Computed values

Within r2SCAN+rVV10, amorphous La₂₄.₉Al₁₁.₈Ba₄.₁O₅₉.₂ (remark: a learned potential made the glass) is found to have a minimum thermal conductivity κ_min at room temperature from the Cahill model of 0.74 W/(m·K), a high-T Cahill-Watson-Pohl minimum thermal conductivity of 0.81 W/(m·K), a longitudinal acoustic velocity of 4.59 km/s and a shear-wave velocity VS of 2.33 km/s.

amorphous Nb61La17Ti12Si10 oxide was studied in r2SCAN+rVV10 (remark: a learned potential made the glass), where its minimum thermal conductivity κ_min at room temperature from the Cahill model equals 0.87 W/(m·K), its high-T Cahill-Watson-Pohl minimum thermal conductivity equals 0.96 W/(m·K), its longitudinal acoustic velocity equals 4.83 km/s and its shear-wave velocity VS equals 2.58 km/s.

Within r2SCAN+rVV10, amorphous Zr₂₃.₉Al₁₁.₃O₆₄.₈ (remark: a learned potential made the glass) is found to have a minimum thermal conductivity κ_min at room temperature from the Cahill model of 1.1 W/(m·K), a high-T Cahill-Watson-Pohl minimum thermal conductivity of 1.4 W/(m·K), a longitudinal acoustic velocity of 6.35 km/s and a shear-wave velocity VS of 3.28 km/s.

amorphous Zn₂₇.₉Ga₉.₇Si₆.₆O₅₅.₈ was studied in r2SCAN+rVV10 (remark: a learned potential made the glass), where its minimum thermal conductivity κ_min at room temperature from the Cahill model equals 0.98 W/(m·K), its high-T Cahill-Watson-Pohl minimum thermal conductivity equals 1.1 W/(m·K), its longitudinal acoustic velocity equals 5.29 km/s and its shear-wave velocity VS equals 2.64 km/s.

amorphous Hf79Ta21 oxide was studied in r2SCAN+rVV10 (remark: a learned potential made the glass), where its minimum thermal conductivity κ_min at room temperature from the Cahill model equals 0.84 W/(m·K), its high-T Cahill-Watson-Pohl minimum thermal conductivity equals 0.92 W/(m·K), its longitudinal acoustic velocity equals 4.39 km/s and its shear-wave velocity VS equals 2.31 km/s.

amorphous La₂₄.₃Al₁₉.₁O₃₉.₆N₁₇ was studied in r2SCAN+rVV10 (remark: a learned potential made the glass), where its minimum thermal conductivity κ_min at room temperature from the Cahill model equals 0.86 W/(m·K), its high-T Cahill-Watson-Pohl minimum thermal conductivity equals 0.95 W/(m·K), its longitudinal acoustic velocity equals 5.13 km/s and its shear-wave velocity VS equals 2.63 km/s.

Within r2SCAN+rVV10, amorphous Si50K30Na20 oxide (remark: a learned potential made the glass) is found to have a minimum thermal conductivity κ_min at room temperature from the Cahill model of 0.81 W/(m·K), a high-T Cahill-Watson-Pohl minimum thermal conductivity of 0.89 W/(m·K), a longitudinal acoustic velocity of 4.68 km/s and a shear-wave velocity VS of 2.64 km/s.

Within r2SCAN+rVV10, amorphous SiCN:H (58 at.% Si, 8 at.% C, 29 at.% N and 5 at.% H, density 2.353 g/cm³) (remark: a learned potential made the glass) is found to have a minimum thermal conductivity κ_min at room temperature from the Cahill model of 1.3 W/(m·K), a high-T Cahill-Watson-Pohl minimum thermal conductivity of 1.6 W/(m·K), a longitudinal acoustic velocity of 8.01 km/s and a shear-wave velocity VS of 4.89 km/s.

Within r2SCAN+rVV10, amorphous Hf₁₄.₂Al₁₃.₈Zr₁₁.₄O₃₇.₅N₂₃ (remark: a learned potential made the glass) is found to have a minimum thermal conductivity κ_min at room temperature from the Cahill model of 1.1 W/(m·K), a high-T Cahill-Watson-Pohl minimum thermal conductivity of 1.2 W/(m·K), a longitudinal acoustic velocity of 5.70 km/s and a shear-wave velocity VS of 3.01 km/s.

Within r2SCAN+rVV10, non-crystalline As13Se41S31Te15 (remark: a learned potential made the glass; its conductivities tend to be high) is found to have a minimum thermal conductivity κ_min at room temperature from the Cahill model of 0.26 W/(m·K), a high-T Cahill-Watson-Pohl minimum thermal conductivity of 0.27 W/(m·K), a longitudinal acoustic velocity of 2.22 km/s and a shear-wave velocity VS of 1.18 km/s.

Within r2SCAN+rVV10, amorphous Si₃₁.₁Ca₁₂.₇O₁₉.₁N₃₇.₁ (remark: a learned potential made the glass) is found to have a minimum thermal conductivity κ_min at room temperature from the Cahill model of 1.3 W/(m·K), a high-T Cahill-Watson-Pohl minimum thermal conductivity of 1.7 W/(m·K), a longitudinal acoustic velocity of 7.65 km/s and a shear-wave velocity VS of 4.35 km/s.

amorphous Ti54Nb40Hf6 oxide was studied in r2SCAN+rVV10 (remark: a learned potential made the glass), where its minimum thermal conductivity κ_min at room temperature from the Cahill model equals 1.0 W/(m·K), its high-T Cahill-Watson-Pohl minimum thermal conductivity equals 1.2 W/(m·K), its longitudinal acoustic velocity equals 5.53 km/s and its shear-wave velocity VS equals 2.99 km/s.

amorphous Si60Bi25Hf15 oxide was studied in r2SCAN+rVV10 (remark: a learned potential made the glass), where its minimum thermal conductivity κ_min at room temperature from the Cahill model equals 0.73 W/(m·K), its high-T Cahill-Watson-Pohl minimum thermal conductivity equals 0.78 W/(m·K), its longitudinal acoustic velocity equals 3.89 km/s and its shear-wave velocity VS equals 2.27 km/s.

Within r2SCAN+rVV10, amorphous Sn56Mg23Zn16W5 oxide (remark: a learned potential made the glass) is found to have a minimum thermal conductivity κ_min at room temperature from the Cahill model of 0.98 W/(m·K), a high-T Cahill-Watson-Pohl minimum thermal conductivity of 1.1 W/(m·K), a longitudinal acoustic velocity of 5.26 km/s and a shear-wave velocity VS of 2.72 km/s.

amorphous Ta₂₃.₅Ge₅.₉O₇₀.₆ was studied in r2SCAN+rVV10 (remark: a learned potential made the glass), where its minimum thermal conductivity κ_min at room temperature from the Cahill model equals 0.76 W/(m·K), its high-T Cahill-Watson-Pohl minimum thermal conductivity equals 0.82 W/(m·K), its longitudinal acoustic velocity equals 4.00 km/s and its shear-wave velocity VS equals 2.25 km/s.

Within r2SCAN+rVV10, amorphous SiN:H (60 at.% Si, 19 at.% N and 21 at.% H, density 2.312 g/cm³) (remark: a learned potential made the glass) is found to have a minimum thermal conductivity κ_min at room temperature from the Cahill model of 1.2 W/(m·K), a high-T Cahill-Watson-Pohl minimum thermal conductivity of 1.5 W/(m·K), a longitudinal acoustic velocity of 7.60 km/s and a shear-wave velocity VS of 4.34 km/s.